DFT results

compound	symmetry	case	theory	remark	isotropic component of the ¹⁷⁷Hf hyperfine tensor [MHz]	¹⁷⁷Hf anisotropic hyperfine parameter b (A∥ = a + 2b) [MHz]
monoclinic HfO2	P21/c	Zr on Hf's site next to interstitial H, charge 0, spin 1/2, about C1 symmetry, nucleus: Hf with 7 O at 2.05 to 2.25 Å, 3.53 Å from the atom with the most spin	r2SCAN on HSE06 geometries	hardly checked against measurements for such a metal; this charge is never the stable one; the isotropic part lacks core polarization	9.28	-0.34